DFT results

orthorhombic MoSiO5 (space group Pnma) was studied in r2SCAN+rVV10, where its magnetic moment per atom equals 0.00 μB per atom.